First-principles data

orthorhombic indium(II) sulfide (Pnnm, orthorhombic) was studied in mBEEF, where its conduction-band effective mass equals 0.41 m₀. Experimentally, InS (Pnnm) has an electron mass of 0.4 m_e (orthorhombic).
Within DFT (LDA), C18H10Cl2O2S2 (P21/c) is found to have a conduction-band effective mass of 0.84 m₀.
monoclinic C4H8N2O3 (P2_1, monoclinic) was studied in HSE06+D3, where its conduction-band effective mass equals 2.53 m₀.
Within DFT-r2SCAN, anti-K2NiF4-type K4OBr2 (under uniaxial strain of +3% in the [110] direction) is found to have a conduction-band effective mass of 0.42 m₀.
orthorhombic gallium aluminum nitride (GaAl4N5) (Imm2, orthorhombic) was studied in DFT-r2SCAN (remark: doubtful), where its conduction-band effective mass equals 0.38 m₀.
KHSO3 (P-1) was studied in DFT-PBEsol, where its conduction-band effective mass equals 1.43 m₀.
Within DFT-HSE06, CsK2AsO4 (I-42m) (+1% uniaxial strain along [110], other dimensions held) is found to have a conduction-band effective mass of 0.43 m₀.
Within SOGGA11, CBr3F3Ge (C2/m) is found to have a conduction-band effective mass of 1.79 m₀.
rhombohedral ruthenium silver fluoride (RuAgF6) (R-3, rhombohedral) (under uniaxial strain of -2.4% in the [0001] direction) was studied in DFT-HSE06 (remark: doubtful), where its conduction-band effective mass equals 4.18 m₀.
Rh2O3(II)-type gallia was studied in DFT-PBEsol, where its conduction-band effective mass equals 0.21 m₀. Experimentally, Ga2O3 (β, C2/m) has an electron mass of 0.284 m_e (single crystal, 300 K, isotropic, no detectable anisotropy, n-type, optical Hall effect).
monoclinic C6H4Br2S (P2_1/c, monoclinic) (P = 0.5 GPa) was studied in DFT (LDA) (remark: doubtful), where its conduction-band effective mass equals 5.23 m₀.
Within GLLB-SC, C16H4F6P2Se2 (P-1) (at 6 GPa) is found to have a conduction-band effective mass of 3.09 m₀.